Calculated properties

| Crystal | Space group | Case | Functional | Remark | Energy of the lowest plasmon for the best-conducting or the mean polarisation [eV] |
|---|---|---|---|---|---|
| Hf2YB6 | P6/mmm | - | r2SCAN, for the best-conducting or the mean polarisation | above a zero of ε1 at 1.26 eV that is too damped to count | 20.58 |
| Nb2ZrC | Cmmm | - | r2SCAN, for the best-conducting or the mean polarisation | above a zero of ε1 at 1.43 eV that is too damped to count | 18.83 |
| AlCo3Si5 | Imm2 | - | r2SCAN, for the best-conducting or the mean polarisation | above a zero of ε1 at 2.11 eV that is too damped to count | 20.03 |
| Al2Pd2La | P4/nmm | - | r2SCAN, for the best-conducting or the mean polarisation | above a zero of ε1 at 3.17 eV that is too damped to count | 12.22 |
| LaCaGe3 | Fmmm | - | r2SCAN, for the best-conducting or the mean polarisation | above a zero of ε1 at 0.42 eV that is too damped to count | 13.25 |
| AlFe4Si3 | R3 | - | r2SCAN, for the best-conducting or the mean polarisation | above a zero of ε1 at 0.46 eV that is too damped to count | 21.60 |
| Cu3ZrSi2 | C2/m | - | r2SCAN+rVV10, for the best-conducting or the mean polarisation | above a zero of ε1 at 1.25 eV that is too damped to count | 17.73 |
| CoScGe | Pnma | - | r2SCAN, for the best-conducting or the mean polarisation | above a zero of ε1 at 0.20 eV that is too damped to count | 17.09 |
| SnLaGe | Cmcm | - | r2SCAN, for the best-conducting or the mean polarisation | above a zero of ε1 at 2.57 eV that is too damped to count | 13.32 |
| Hf5Ge2Sb2 | Cmce | - | r2SCAN, for the best-conducting or the mean polarisation | above a zero of ε1 at 0.45 eV that is too damped to count | 18.14 |
| Hf2Sn | P63/mmc | - | r2SCAN+rVV10, for the best-conducting or the mean polarisation | above a zero of ε1 at 1.97 eV that is too damped to count | 16.63 |
| ZrSc4N4 | I4/m | - | r2SCAN, for the best-conducting or the mean polarisation | above a zero of ε1 at 2.09 eV that is too damped to count | 13.89 |
| In3Se4 | P-43m | - | r2SCAN+rVV10, for the best-conducting or the mean polarisation | - | 1.22 |
| In4K | I4/mmm | wavelength: 633, thickness: 10 | r2SCAN+rVV10, for the best-conducting or the mean polarisation | above a zero of ε1 at 1.10 eV that is too damped to count | 10.55 |
| D022-Ga3Ti | - | - | r2SCAN, for the best-conducting or the mean polarisation | above a zero of ε1 at 0.97 eV that is too damped to count | 15.15 |
| HfIr2Si | Pnma | - | r2SCAN, for the best-conducting or the mean polarisation | above a zero of ε1 at 0.90 eV that is too damped to count | 23.73 |
| Nb3B4 | Immm | - | r2SCAN, for the best-conducting or the mean polarisation | above a zero of ε1 at 1.99 eV that is too damped to count | 22.75 |
| SnZr2Y | Cmcm | - | r2SCAN, for the best-conducting or the mean polarisation | above a zero of ε1 at 0.44 eV that is too damped to count | 14.97 |
| Y2Mo2O7 | Fd-3m | - | r2SCAN, for the best-conducting or the mean polarisation | - | 1.30 |
| Al3Ru4B2 | P4/mmm | - | r2SCAN, for the best-conducting or the mean polarisation | above a zero of ε1 at 0.93 eV that is too damped to count | 23.71 |
| Cu3Ni2Ba | Cmcm | - | r2SCAN, for the best-conducting or the mean polarisation | above a zero of ε1 at 0.99 eV that is too damped to count | 9.19 |
| NbTi5C3 | C2/m | - | r2SCAN, for the best-conducting or the mean polarisation | above a zero of ε1 at 1.43 eV that is too damped to count | 16.79 |
| Y10In3Bi3 | P-62m | - | r2SCAN+rVV10, for the best-conducting or the mean polarisation | above a zero of ε1 at 0.14 eV that is too damped to count | 13.17 |
| SnInNi3Se2 | R-3m | - | r2SCAN+rVV10, for the best-conducting or the mean polarisation | above a zero of ε1 at 1.45 eV that is too damped to count | 15.97 |